r2SCAN predicts that the (001) orthorhombic Rh₃Si₄ surface (No. 62) (terminated by Si over Rh) has a surface energy per unit area of 1.83 J/m^2.
r2SCAN gives the (0001) hexagonal molybdenum dinitride surface (No. 187) (terminated by N over Mo) a surface energy per unit area of 2.05 J/m^2.
r2SCAN predicts that the (011) surface of La2Ru2Ga3 (P-1) (ending in LaGa over Ru) has a surface energy per unit area of 1.17 J/m^2.
r2SCAN gives the (211) surface of V (Im-3m) (ending in V over V) a surface energy per unit area of 2.97 J/m^2. Experiment gives V (bcc, Im-3m) a mean surface energy of 2.5 J/m².